Calculated properties

Y6WO12(10-11) (R-3)/Al2O3(0001) (R-3c) stack; r2SCAN+rVV10; ideal work of separation (W_sep): 2.60 J/m^2; shortest film–substrate distance: 1.72 angstrom; interface dipole barrier: -0.800 eV
OsAl2(001) (I4/mmm)/Sr3Ti2O7(001) (I4/mmm) stack; r2SCAN+rVV10; ideal work of separation (W_sep): 1.35 J/m^2; shortest film–substrate distance: 1.81 angstrom
HfO2(100) (P42/nmc)/ZnRh2O4(110) (Fd-3m) stack; r2SCAN+rVV10; ideal work of separation (W_sep): 2.94 J/m^2; shortest film–substrate distance: 1.93 angstrom; interface dipole barrier: -2.05 eV
Co(0001) (P63/mmc)/MoP2(111) (Cmc21) stack, lattice match 4; r2SCAN+rVV10; ideal work of separation (W_sep): 3.59 J/m^2; shortest film–substrate distance: 2.19 angstrom; contact potential difference Φ(Co) − Φ(MoP2): -0.00459 eV
SrTiO3(100) (Pm-3m)/PbS(100) (Fm-3m) stack; r2SCAN+rVV10; ideal work of separation (W_sep): 0.600 J/m^2; shortest film–substrate distance: 2.61 angstrom; interface dipole barrier: 0.347 eV
Pb(111)/quartz-type GeO2(0001) interface; r2SCAN+rVV10 (remark: this method failed a lab check: a work of adhesion's change between two substrates); separation work: 0.300 J/m^2; W_ad (capped at 2γ_metal): 0.295 J/m^2; wetting angle: 111 deg
Sn(110) (I41/amd)/Pd3Te2(110) (Cmcm) stack; r2SCAN+rVV10; ideal work of separation (W_sep): 1.99 J/m^2; shortest film–substrate distance: 2.57 angstrom; contact potential difference Φ(Sn) − Φ(Pd3Te2): -0.407 eV
CaO(100) (Fm-3m)/LiBr(100) (Fm-3m) stack; r2SCAN+rVV10; ideal work of separation (W_sep): 0.412 J/m^2; shortest film–substrate distance: 1.87 angstrom; interface dipole barrier: -0.654 eV
FePt(001) (P4/mmm)/ZnGa2Se4(001) (I-4) stack, lattice match 3; r2SCAN+rVV10 (remark: this method failed a lab check: work of separation); ideal work of separation (W_sep): 2.66 J/m^2
P6/mmm ThNi2(0001) on Im-3m W(111), fit 3; r2SCAN+rVV10; ideal work of separation (W_sep): 5.04 J/m^2; shortest film–substrate distance: 2.39 angstrom; contact potential difference Φ(ThNi2) − Φ(W): 0.558 eV
Lu(0001) (P63/mmc)/NdPt2(111) (Fd-3m) stack, lattice match 3; r2SCAN+rVV10; ideal work of separation (W_sep): 3.11 J/m^2; shortest film–substrate distance: 2.57 angstrom; contact potential difference Φ(Lu) − Φ(NdPt2): -0.700 eV
P4/mmm MnPt(110) on P63/mmc Sr(10-10); r2SCAN+rVV10; ideal work of separation (W_sep): 2.23 J/m^2; shortest film–substrate distance: 3.04 angstrom; contact potential difference Φ(MnPt) − Φ(Sr): 1.85 eV
CuAl(11-2) (C2/m)/Ba2ZnN2(110) (I4/mmm) stack; r2SCAN+rVV10 (remark: this method failed a lab check: work of separation); ideal work of separation (W_sep): 1.35 J/m^2
YAlO3(110) (Pnma)/BaCO3(100) (Pnma) stack; r2SCAN+rVV10; ideal work of separation (W_sep): 1.42 J/m^2; shortest film–substrate distance: 1.94 angstrom; interface dipole barrier: 1.51 eV
Fm-3m Pb(100) on F-43m BeSe(110); r2SCAN+rVV10 (remark: this method failed a lab check: work of separation); ideal work of separation (W_sep): 0.280 J/m^2
ThS2(100) (Pnma)/BaTiO3(100) (P4mm) stack, lattice match 2; r2SCAN+rVV10; ideal work of separation (W_sep): 1.21 J/m^2; shortest film–substrate distance: 2.26 angstrom; interface dipole barrier: 1.41 eV